Compound & Space group & System & Functional & Remark & Result \\
\hline
monoclinic ZrO2 & P21/c & W on Zr's site, charge -1, spin 3/2, about C1 symmetry, nucleus: O with 2 Zr at 2.00 to 2.15 Å and 1 W at 2.03 Å, 2.03 Å from the atom with the most spin & r²SCAN on HSE06 geometries & in a test radical the isotropic part was over 25% off the all-electron value & Fermi contact hyperfine coupling a_iso of ¹⁷O -2.38 MHz; ¹⁷O dipolar hyperfine coupling T (A∥ = a_iso + 2T) 1.38 MHz \\
alpha-Al2O3 & No. 167 & Si–Si complex (Si_Al–Si_Al), charge -1, spin 1/2, about C3 symmetry, nucleus: O with 4 Al at 1.87 to 1.98 Å, 2.69 Å from the atom with the most spin, mean of 3 alike & PBEsol on HSE06 geometries & this charge is never the stable one & Fermi contact hyperfine coupling a_iso of ¹⁷O -55.1 MHz; ¹⁷O dipolar hyperfine coupling T (A∥ = a_iso + 2T) -7.48 MHz; nuclear quadrupole coupling constant of ¹⁷O 2.05 MHz; spin density integrated over the atom's Voronoi cell 0.065 electrons \\
baddeleyite-type HfO2 & - & Sn–Sn complex (Sn_Hf–Sn_Hf), charge -1, spin 1/2, about C1 symmetry, nucleus: O with 3 Hf at 2.14 to 2.19 Å and 1 Sn at 2.30 Å, 2.3 Å from the atom with the most spin & r²SCAN on HSE06 geometries & this charge is never the stable one; in a test radical the isotropic part was over 25% off the all-electron value & Fermi contact hyperfine coupling a_iso of ¹⁷O -108 MHz; ¹⁷O dipolar hyperfine coupling T (A∥ = a_iso + 2T) -13.0 MHz \\
rutile O2Sn & No. 136 & In–N complex (In_Sn–N_O), charge +3, spin 1/2, about C1 symmetry, nucleus: O with 1 N at 1.34 Å and 2 Sn at 2.16 to 2.35 Å, 1.34 Å from the atom with the most spin & HSE06 & - & Fermi contact hyperfine coupling a_iso of ¹⁷O -25.1 MHz; ¹⁷O dipolar hyperfine coupling T (A∥ = a_iso + 2T) -36.8 MHz; nuclear quadrupole coupling constant of ¹⁷O -11.3 MHz; asymmetry parameter η 0.30; spin density integrated over the atom's Voronoi cell 0.203 electrons; atomic s spin population ρs (PAW sphere) 0.004 electrons \\
ordered Hf0.5Zr0.5O2 & No. 7 & Sc–Ta complex (Sc_Hf–Ta_Hf), polar orthorhombic phase, Hf and Zr in alternate (001) planes, charge -1, spin 1/2, about C1 symmetry, nucleus: O with 2 Zr at 2.13 to 2.20 Å, 1 Sc at 2.15 Å and 1 Ta at 2.20 Å, 2.2 Å from the atom with the most spin & HSE06 & - & Fermi contact hyperfine coupling a_iso of ¹⁷O 0.52 MHz; ¹⁷O dipolar hyperfine coupling T (A∥ = a_iso + 2T) -3.60 MHz; nuclear quadrupole coupling constant of ¹⁷O 0.95 MHz; asymmetry parameter η 0.31; spin density integrated over the atom's Voronoi cell 0.036 electrons; p-orbital spin population in the atom's PAW sphere 0.008 electrons \\
hafnon (HfO4Si) & - & Ni on the Hf site (Ni_Hf), charge -2, spin 1, about C2v symmetry, nucleus: O with 1 Si at 1.61 Å, 1 Ni at 2.07 Å and 1 Hf at 2.18 Å, 2.07 Å from the atom with the most spin, mean of 2 alike & DD-PBE0 on HSE06 geometries & - & Fermi contact hyperfine coupling a_iso of ¹⁷O -23.2 MHz; ¹⁷O dipolar hyperfine coupling T (A∥ = a_iso + 2T) -3.18 MHz; nuclear quadrupole coupling constant of ¹⁷O 3.14 MHz; spin density integrated over the atom's Voronoi cell 0.027 electrons \\
cubic MgO & No. 225 & Cr on the Mg site (Cr_Mg), charge +1, spin 3/2, about Oh symmetry, nucleus: O with 1 Cr at 2.02 Å and 5 Mg at 2.12 to 2.21 Å, 2.02 Å from the atom with the most spin, mean of 6 alike & DD-PBE0 on HSE06 geometries & - & Fermi contact hyperfine coupling a_iso of ¹⁷O 1.25 MHz; ¹⁷O dipolar hyperfine coupling T (A∥ = a_iso + 2T) 1.51 MHz; nuclear quadrupole coupling constant of ¹⁷O -2.19 MHz; spin density integrated over the atom's Voronoi cell 0.022 electrons \\
hexagonal La2O3 & P-3m1 & Al on La's site next to Al on La's site, charge +1, spin 1/2, about C1 symmetry, nucleus: O with 4 La at 2.37 to 2.48 Å, 2.96 Å from the atom with the most spin & HSE06 & - & Fermi contact hyperfine coupling a_iso of ¹⁷O -3.06 MHz; ¹⁷O dipolar hyperfine coupling T (A∥ = a_iso + 2T) -4.23 MHz; nuclear quadrupole coupling constant of ¹⁷O -0.65 MHz; asymmetry parameter η 0.30; spin density integrated over the atom's Voronoi cell 0.022 electrons; atomic s spin population ρs (PAW sphere) 0.001 electrons \\
zircon-type O4SiZr & - & F–vacancy complex (F_O–Va_Si), charge 0, spin 1/2, about Cs symmetry, nucleus: O with 1 O at 1.31 Å and 2 Zr at 2.17 to 2.84 Å, with the most spin, mean of 2 alike & HSE06 & - & Fermi contact hyperfine coupling a_iso of ¹⁷O -43.1 MHz; ¹⁷O dipolar hyperfine coupling T (A∥ = a_iso + 2T) -87.0 MHz; nuclear quadrupole coupling constant of ¹⁷O -13.7 MHz; asymmetry parameter η 0.89; spin density integrated over the atom's Voronoi cell 0.500 electrons; atomic s spin population ρs (PAW sphere) 0.008 electrons \\
β-Ga2O3 & C2/m & Se on O's site, charge +3, spin 1/2, on the O site with 3 Ga at a mean 1.91 Å, about C1 symmetry, nucleus: O with 3 Ga at 1.81 to 1.94 Å, 2.98 Å from the atom with the most spin & DD-PBE0 on HSE06 geometries & this charge is never the stable one & Fermi contact hyperfine coupling a_iso of ¹⁷O -9.50 MHz; ¹⁷O dipolar hyperfine coupling T (A∥ = a_iso + 2T) -5.71 MHz; nuclear quadrupole coupling constant of ¹⁷O 6.46 MHz; spin density integrated over the atom's Voronoi cell 0.034 electrons \\
quartz-type GeO2 & - & Hf–Si complex (Hf_Ge–Si_Ge), charge +1, spin 1/2, about C1 symmetry, nucleus: O with 1 Si at 1.61 Å and 1 Ge at 1.76 Å, 2.57 Å from the atom with the most spin & PBEsol on HSE06 geometries & HSE06, which gave the structure, may spread the hole too far & Fermi contact hyperfine coupling a_iso of ¹⁷O -1.09 MHz; ¹⁷O dipolar hyperfine coupling T (A∥ = a_iso + 2T) -8.40 MHz; nuclear quadrupole coupling constant of ¹⁷O -5.48 MHz; spin density integrated over the atom's Voronoi cell 0.053 electrons \\
rutile O2Ti & No. 136 & Al–F complex (Al_Ti–F_O), charge +1, spin 1/2, about C1 symmetry, nucleus: O with 2 Ti at 1.90 to 1.99 Å and 1 Al at 1.92 Å, 2.67 Å from the atom with the most spin & PBEsol on HSE06 geometries & - & Fermi contact hyperfine coupling a_iso of ¹⁷O -2.69 MHz; ¹⁷O dipolar hyperfine coupling T (A∥ = a_iso + 2T) -5.53 MHz; spin density integrated over the atom's Voronoi cell 0.034 electrons \\
α-quartz SiO2 & P3221 & Os on Si's site, charge +2, spin 1, about C2 symmetry, nucleus: O with 1 Si at 1.72 Å and 1 Os at 1.77 Å, 1.77 Å from the atom with the most spin, mean of 2 alike & HSE06 & the ground state is unsure & Fermi contact hyperfine coupling a_iso of ¹⁷O -10.1 MHz; ¹⁷O dipolar hyperfine coupling T (A∥ = a_iso + 2T) 8.97 MHz; nuclear quadrupole coupling constant of ¹⁷O -5.93 MHz; asymmetry parameter η 0.27; spin density integrated over the atom's Voronoi cell 0.181 electrons; atomic s spin population ρs (PAW sphere) 0.003 electrons \\
C-type O3Y2 & - & Al–vacancy complex (Al_Y–Va_O), charge +1, spin 1/2, on the Y site with 6 O at a mean 2.28 Å, about C1 symmetry, nucleus: O with 1 Al at 1.87 Å and 3 Y at 2.37 to 2.53 Å, 2.37 Å from the atom with the most spin & r²SCAN on HSE06 geometries & in a test radical the isotropic part was over 25% off the all-electron value & Fermi contact hyperfine coupling a_iso of ¹⁷O -15.7 MHz; ¹⁷O dipolar hyperfine coupling T (A∥ = a_iso + 2T) -2.49 MHz \\